First-principles data

crystal, space group, system, method, calculated band gap E_g [eV]
SrMg2Ag, -, "(001) film, about 13 Å thick, with Cd for the outermost Mg", PBEsol+D3(BJ), 0.0
Na5InS4, #11, -, r²SCAN, 2.6
Ti6RuCu5, #35, -, HSE06, 0.0
Zr6CuAs2, -, "(10-10) film, about 13 Å thick (on the ordered crystal's own axes), with Hf for the outermost Zr", PBEsol+DMFT, 0.0